First-principles data

According to r2SCAN+rVV10, monoclinic Rb₄Te₁₆Zr₃ (C2/c, no. 15) has an electrons per atom (filled shells, Rb 4p) of 6.0, a band centre from the valence band top (filled shells, Rb 4p) of -11.33 eV, an electrons per atom (filled shells, Zr 4d) of 3.0, a band centre from the valence band top (filled shells, Zr 4d) of -2.23 eV, an electrons per atom (filled shells, Te 5s) of 1.9 and a band centre from the valence band top (filled shells, Te 5s) of -10.70 eV.

According to r2SCAN meta-GGA, cubic IrYb (Pm3̄m, no. 221) has an electrons per atom (filled shells, Yb 5d) of 2.2, a band centre from the Fermi level (filled shells, Yb 5d) of -2.78 eV, an electrons per atom (filled shells, Yb 4f) of 13.4, a band centre from the Fermi level (filled shells, Yb 4f) of -1.35 eV, an electrons per atom (filled shells, Ir 5d) of 8.0 and a band centre from the Fermi level (filled shells, Ir 5d) of -2.28 eV.

At the r2SCAN meta-GGA level, monoclinic Pd₈Se₂Te (C2/m, no. 12) shows an electrons per atom (filled shells, Pd 4d) of 9.3, a band centre from the Fermi level (filled shells, Pd 4d) of -2.75 eV, an electrons per atom (filled shells, Te 5s) of 1.7, a band centre from the Fermi level (filled shells, Te 5s) of -12.71 eV, an electrons per atom (filled shells, Te 5p) of 3.9 and a band centre from the Fermi level (filled shells, Te 5p) of -5.36 eV.

At the r2SCAN meta-GGA level, monoclinic Al₃C₃Mo₄Sc₂ (C2/c, no. 15) shows an electrons per atom (filled shells, Sc 3d) of 1.8, a band centre from the Fermi level (filled shells, Sc 3d) of -2.34 eV, an electrons per atom (filled shells, Mo 4d) of 5.2, a band centre from the Fermi level (filled shells, Mo 4d) of -3.27 eV, an electrons per atom (filled shells, Al 3p) of 2.4 and a band centre from the Fermi level (filled shells, Al 3p) of -3.23 eV.

At the r2SCAN+rVV10 level, tetragonal BiLa₄Sb₂ (I4̄2d, no. 122) shows an electrons per atom (filled shells, Bi 6p) of 3.6, a band centre from the Fermi level (filled shells, Bi 6p) of -2.45 eV, an electrons per atom (filled shells, Sb 5s) of 1.5, a band centre from the Fermi level (filled shells, Sb 5s) of -9.30 eV, an electrons per atom (filled shells, Sb 5p) of 3.6 and a band centre from the Fermi level (filled shells, Sb 5p) of -2.58 eV.

According to r2SCAN meta-GGA, LiScSiO4 (Pnma) has an electrons per atom (filled shells, Sc 3d) of 1.1, a band centre from the valence band top (filled shells, Sc 3d) of -2.71 eV, an electrons per atom (filled shells, Si 3p) of 0.9, a band centre from the valence band top (filled shells, Si 3p) of -3.79 eV, an electrons per atom (filled shells, O 2p) of 5.1 and a band centre from the valence band top (filled shells, O 2p) of -2.19 eV.

According to r2SCAN meta-GGA, Ta2Cr3Si (P63/mmc) has an electrons per atom (filled shells, Ta 5d) of 4.0, a band centre from the Fermi level (filled shells, Ta 5d) of -2.42 eV, an electrons per atom (filled shells, Cr 3d) of 5.2, a band centre from the Fermi level (filled shells, Cr 3d) of -2.14 eV, an electrons per atom (filled shells, Si 3p) of 3.0 and a band centre from the Fermi level (filled shells, Si 3p) of -4.21 eV.

At the r2SCAN meta-GGA level, tetragonal Ag₂AlBS₄ (I4̄, no. 82) shows an electrons per atom (filled shells, Ag 4d) of 9.8, a band centre from the valence band top (filled shells, Ag 4d) of -3.04 eV, an electrons per atom (filled shells, Al 3p) of 1.6, an electrons per atom (filled shells, B 2p) of 2.3, an electrons per atom (filled shells, S 3p) of 4.7 and a band centre from the valence band top (filled shells, S 3p) of -3.39 eV.